crystal	symmetry	system	expt.	functional	remark	result
CoLaSrH6	F-43m	neutral native La interstitial (La_i), 36-atom host supercell	-	rev-vdW-DF2	-	density of states within about 0.4 eV of the Fermi level 0.386 states/eV per atom; spin polarisation near the Fermi level 0.67 %; largest spin moment on one atom 0.853 μB
In3CuPd2La3	P-62m	-	-	r²SCAN+SOC	-	theoretical band gap 0.00 eV
Bi2CaO6	P-31m	-	-	AM05	-	theoretical band gap 1.09 eV
ZrHf3Se4H8	R3m	-	-	HSE06 hybrid DFT	-	formation energy -0.88 eV per atom
Al3AgY3Ge2 (10-10) surface	P-62m	film thickness 6.0 Å	-	GGA-PBEsol	-	density of states within about 0.2 eV of the Fermi level 0.306 states/eV per atom
Y5BSe4	I4/m	substitutional In on the Y site (InY) (next to 2 B and 4 Se), 1 of 15 replaced	-	HSE06 hybrid DFT	-	density of states within about 0.4 eV of the Fermi level 0.321 states/eV per atom
Sn3Hf2Se10	C2/m	nanosheet, N = 2 layers	-	rVV10	-	density of states within about 0.2 eV of the Fermi level 0.318 states/eV per atom
γ-magnesium orthosilicate	-	substitutional Cd on the Si site (CdSi), 12.5% Cd doping	undoped Mg2SiO4 (forsterite, Pnma): band gap = 7.8 eV	HSE06 hybrid DFT	-	theoretical widest gap near the Fermi level 5.367 eV; theoretical gap between filled and empty levels 0.667 eV; net spin moment of the cell 2 μB; largest spin moment on one atom 0.330 μB
Heusler AlCu2Ti	-	-	-	DFT-LDA	-	density of states within about 0.4 eV of the Fermi level 0.453 states/eV per atom
Ni3Ti (100) surface	I4/mmm	film thickness 3.5 Å	-	AM05	-	density of states within about 0.2 eV of the Fermi level 1.172 states/eV per atom
ScY2LaP4	P2/m	substitutional Si on the P site (SiP) (next to 1 La, 2 Sc and 3 Y), 1 of 16 replaced	-	PET-OMAD-S (machine-learned potential)	-	substitution energy 2.30 eV
La2GdO3	P-3m1	-	-	HSE06 hybrid DFT	-	theoretical band gap 0.00 eV
ZnY4Se3	Pm-3m	neutral Zn-site vacancy (VZn), 32 atoms per supercell, pure elements as reference	-	GGA-PBEsol	doubtful: the k-mesh, or the interpolation on it, may be too coarse	formation energy 1.05 eV
CrMo2S2Se4	P3m1	-	-	DFT-LDA	not the ground state; doubtful	theoretical gap between filled and empty levels 0.000 eV
Sn4AuSb3	Pmn21	neutral Sn-on-Au antisite (SnAu), 32 atoms per supercell, pure elements as reference	-	HSE06 hybrid DFT	doubtful: it includes the strain energy of another functional's geometry	formation energy 1.49 eV
HfScP2	I41/amd	-	-	r²SCAN+SOC	-	density of states within about 0.2 eV of the Fermi level 0.323 states/eV per atom